LAK on r²SCAN geometries run on reduced-density amorphous InGaZnO4 (ρ = 4.75 g cm⁻³), Ga atom (neighbours O at 1.79, 1.82, 1.82 and 1.92 Å; nearest metal Zn at 2.94 Å; 2.55 Å from the defect) at interstitial H (charge +1; as a hydroxyl; nearest metals Ga at 2.6 Å, In at 2.8 Å, Ga at 2.9 Å, Zn at 3.0 Å and Zn at 3.4 Å) (remark: such values missed their lab check; a learned potential made the glass) finished: ⁷¹Ga NMR quadrupolar coupling parameter C_Q = 25.0 MHz, asymmetry parameter of the nuclear quadrupole interaction = 0.18